Calculated properties

| formula | symmetry | system | theory | remark | result |
|---|---|---|---|---|---|
| AgCuS | P4/nmm | +3.6% biaxial strain in the (100) plane, other dimensions held | DFT (PBEsol) | doubtful | electronic density of states near the Fermi level (within about 0.2 eV) 0.095 states/eV per atom; E(ε) − E(0) 24.86 meV atom⁻¹ |
| β-Zr | #229 | - | DFT (PBEsol) | - | electronic density of states near the Fermi level (within about 0.2 eV) 1.669 states/eV per atom; Fermi velocity averaged over the Fermi surface 4.299 10⁵ m/s |
| Pd6GeSi2 | P-6 | +2% uniaxial strain along [0001] | SCAN | doubtful: the k-mesh, or the interpolation on it, may be too coarse | electronic density of states near the Fermi level (within about 0.2 eV) 0.200 states/eV per atom |
| Ta3Mo2 | #69 | on the lattice of W3Mo2 | DFT (PBE) | - | electronic density of states near the Fermi level (within about 0.2 eV) 0.737 states/eV per atom |
| PbTiS3 | #221 | - | WC | - | electronic density of states near the Fermi level (within about 0.2 eV) 0.313 states/eV per atom |
| Ta3NbRu4 | #47 | at 1.5 GPa | DFT (PBEsol) | - | electronic density of states near the Fermi level (within about 0.2 eV) 0.838 states/eV per atom |
| Au3In2Ag | #12 | - | rev-vdW-DF2 | - | electronic density of states near the Fermi level (within about 0.2 eV) 0.265 states/eV per atom |
| Cd6P3As | #166 | - | DFT (PBEsol) | doubtful | electronic density of states near the Fermi level (within about 0.2 eV) 0.146 states/eV per atom |
| La2NiAlO6 | P4/mmm | - | DFT (PBE) | doubtful | electronic density of states near the Fermi level (within about 0.2 eV) 0.100 states/eV per atom; spin polarization ratio near the Fermi energy 0.85 %; largest atomic spin magnetic moment 0.175 Bohr magnetons |
| Ge2SiC | #115 | +2% biaxial strain in the (001) plane, other dimensions held | revPBE+D3(BJ) | - | electronic density of states near the Fermi level (within about 0.2 eV) 0.043 states/eV per atom; E(ε) − E(0) 9.396 meV atom⁻¹; average in-plane stress (σxx + σyy)/2 (tensile > 0) 4.409 GPa |
| Fe2Ru3Ni3 | #47 | +2.4% uniaxial strain along [010] | DFT (PBE) | - | electronic density of states near the Fermi level (within about 0.2 eV) 1.112 states/eV per atom; spin polarization ratio near the Fermi energy 1.58 %; largest atomic spin magnetic moment 2.388 Bohr magnetons |
| PdPtBiI | #156 | - | DFT (PBE) | - | electronic density of states near the Fermi level (within about 0.2 eV) 0.329 states/eV per atom |
| Sr2RhO4 | #139 | - | DFT-LDA | - | electronic density of states near the Fermi level (within about 0.2 eV) 0.583 states/eV per atom; spin polarization ratio near the Fermi energy -13.03 %; largest atomic spin magnetic moment 0.306 Bohr magnetons |
| WMo2 | #164 | +3.6% biaxial strain in the (0001) plane | r2SCAN+rVV10 | - | electronic density of states near the Fermi level (within about 0.2 eV) 0.530 states/eV per atom; Fermi velocity averaged over the Fermi surface 7.326 10⁵ m/s; E(ε) − E(0) 58.49 meV atom⁻¹; average in-plane stress (σxx + σyy)/2 (tensile > 0) 15.76 GPa |
| Ti3VSi2Ge2 | Pmmm | - | DFT-LDA | - | electronic density of states near the Fermi level (within about 0.2 eV) 0.661 states/eV per atom |
| Ba2FeNbO6 | #25 | - | WC | - | electronic density of states near the Fermi level (within about 0.2 eV) 0.244 states/eV per atom; spin polarization ratio near the Fermi energy -50.90 %; largest atomic spin magnetic moment 3.421 Bohr magnetons |
| VMo2N3 | #187 | - | DFT (PBE) | - | electronic density of states near the Fermi level (within about 0.2 eV) 0.495 states/eV per atom |
| Zr3O | #167 | - | DFT (PBE) | - | electronic density of states near the Fermi level (within about 0.2 eV) 0.443 states/eV per atom |
| Mn2ZnTe3 | P-3m1 | - | DFT-LDA | - | electronic density of states near the Fermi level (within about 0.2 eV) 0.698 states/eV per atom; spin polarization ratio near the Fermi energy -33.13 %; largest atomic spin magnetic moment 3.421 Bohr magnetons |
| ZnCdNF | #156 | at 5 GPa | DFT-LDA | - | electronic density of states near the Fermi level (within about 0.2 eV) 0.119 states/eV per atom |
| LiPdCu | #74 | - | LAK | - | electronic density of states near the Fermi level (within about 0.2 eV) 0.279 states/eV per atom |
| TiVMnFe | #99 | at 10 GPa | WC | doubtful: the average over energy may be far from the value at the Fermi level itself, and can even change the other way | electronic density of states near the Fermi level (within about 0.2 eV) 0.278 states/eV per atom |
| PtHg2 | #123 | +3% uniaxial strain along [110] | MS2 | - | electronic density of states near the Fermi level (within about 0.2 eV) 0.323 states/eV per atom; E(ε) − E(0) 2.119 meV atom⁻¹; σ (uniaxial, tension positive) 0.939 GPa |
| Mo3CrCN3 | #6 | at 6 GPa | SCAN | - | electronic density of states near the Fermi level (within about 0.2 eV) 0.511 states/eV per atom |
| MnHg2Pb2 | #69 | - | TPSS | - | electronic density of states near the Fermi level (within about 0.2 eV) 0.562 states/eV per atom; spin polarization ratio near the Fermi energy -14.42 %; largest atomic spin magnetic moment 3.082 Bohr magnetons |
| SiSn | #8 | - | DFT (PBEsol) | doubtful | electronic density of states near the Fermi level (within about 0.2 eV) 0.077 states/eV per atom |
| Ni4PdCuSn2 | #166 | - | DFT (PBE) | - | electronic density of states near the Fermi level (within about 0.2 eV) 0.550 states/eV per atom |
| LaIrSi3 | I4mm | -0.75% biaxial strain in the (110) plane | DFT (PBEsol) | - | electronic density of states near the Fermi level (within about 0.2 eV) 0.325 states/eV per atom; E(ε) − E(0) 1.561 meV atom⁻¹; average in-plane stress (σxx + σyy)/2 (tensile > 0) -1.859 GPa |
| RuFeCTe | - | 2D sheet | DFT (PBEsol) | - | electronic density of states near the Fermi level (within about 0.2 eV) 0.798 states/eV per atom; spin polarization ratio near the Fermi energy -24.39 %; largest atomic spin magnetic moment 1.216 Bohr magnetons |
| BaHg2CTe | #156 | - | vdW-DF-C09 | - | electronic density of states near the Fermi level (within about 0.2 eV) 0.043 states/eV per atom |
| Pt2Pd2GeSi3 | #6 | -0.8% biaxial strain in the (001) plane | DFT (PBEsol) | - | electronic density of states near the Fermi level (within about 0.2 eV) 0.280 states/eV per atom; E(ε) − E(0) 1.487 meV atom⁻¹; average in-plane stress (σxx + σyy)/2 (tensile > 0) -1.850 GPa |
| YPbPS | #123 | -1.2% biaxial strain in the (001) plane | DFT (PBE) | doubtful | electronic density of states near the Fermi level (within about 0.2 eV) 0.050 states/eV per atom |